Computed values

Within DFT-PBEsol, ordered Sn0.5Ge0.5O2 in Cmmm (under biaxial strain of +2.4% in the (100) plane) is found to have an average volume per atom of 11.2 Å3/atom.